Task: estimate the r2SCAN+rVV10 result for Na3NdHo2Se6 [C2/m].
Answer: nearest-neighbour Ho–Se distance 2.85 Å, nearest-neighbour Nd–Se distance 2.94 Å and nearest-neighbour Na–Se distance 2.95 Å

Task: estimate the r²SCAN result for LaAlSi2 [P-3m1].
Answer: intraband plasma frequency 3.72 eV, rms Fermi velocity ⟨v_F²⟩^(1/2) 6.38 ×10⁵ m/s, bulk resistivity × electron mean free path 24.3 ×10⁻¹⁶ Ω m², plasma frequency along the direction where it is lowest 1.49 eV, highest plasma frequency ωp in any direction 4.43 eV and electrical resistivity times electron mean free path (ρ·λ) for transport along the best axis 17.2 ×10⁻¹⁶ Ω m²